Crystal	Symmetry	Case	Theory	RMS atomic displacement from lattice sites [Å]	Largest principal strain against the perfect crystal at equal volume (in any cell, uncertain by up to 2 points) [%]
Ni<sub>2</sub>Al<sub>3</sub> intermetallic	P-3m1, no. 164	random distribution of Al on the Ni sublattice, 8% of Ni sites, equivalent to 3.0 per 100 total lattice sites	GGA-PBEsol	0.09	0.3